First-principles data

Compound & Case & Functional & Remark & dE_m/dε for in-plane biaxial strain, (001) plane (ε > 0 in tension) [meV/%] & (∂E$_m$/∂ε)_min over orientations, uniaxial stress along [100], tension positive [meV/%] & Upper limit over orientations of the slope of hopping barrier versus tensile strain, uniaxial loading along [100] [meV/%] \\
\hline
alpha-aluminium oxide & platinum diffusing interstitially, path: the lowest for long-range travel, charge +2 & r2SCAN & a change of spin could lower the barrier; a rival form or path lies close; the supercell may bias an open shell's anisotropy; not checked against measurements & 48 & -32 & 72 \\